Calculated properties

## clean GaAs(111)A-2×2, neutral Mg atom on Ga's site, 1.66 nm² cell
r2SCAN+rVV10 results
remark: a carrier lies partly on the slab's underside
Bader charge of the Mg atom (in the top atomic layer): 1.53 e
Bader charge of the Mg atom (in the third atomic layer): 1.59 e
Bader charge of the Mg atom (in the fifth atomic layer): 1.59 e